Calculated properties

vdW-DF3-opt2 run on Ba₃SrCa₂ (space group P4/mmm, no. 123) (remark: doubtful: it includes the strain energy of another functional's geometry) finished: formation energy per atom = 0.04 eV per atom
HSE12s+SOC run on Zr6CuBi2 (space group P-62m) finished: electronic density of states near the Fermi level (within about 0.4 eV) = 0.639 states/eV per atom